r²SCAN gives a (110)-oriented surface of hafnium titanium nitride (HfTiN) (space group Cmmm) (top layer half a plane of N, then Hf) a perpendicular relaxation of the outermost nitrogen atoms away from the slab's central plane of -0.34 Å. r²SCAN predicts that a (001)-oriented surface of strontium cobalt gold nitride (Sr₂CoAuN) (space group P4/mmm) (top layer half a plane of CoAu, then Sr₂N) has a perpendicular relaxation of the outermost cobalt atoms away from the slab's central plane of -0.07 Å and a perpendicular relaxation of the outermost gold atoms away from the slab's central plane of 0.09 Å. r²SCAN gives a (110)-oriented surface of intermetallic ZrNi₄Sn (space group F4̄3m) (top layer half a plane of Ni, then ZrNi₂Sn) a perpendicular relaxation of the outermost nickel atoms away from the slab's central plane of -0.28 Å. r²SCAN gives a (110)-oriented surface of gadolinium rhenium boride (Gd₂Re₃B₆) (space group C2/c) (top layer GdB, then ReB) a perpendicular relaxation of the outermost boron atoms away from the slab's central plane of -0.16 Å and a perpendicular relaxation of the outermost gadolinium atoms away from the slab's central plane of 0.00 Å.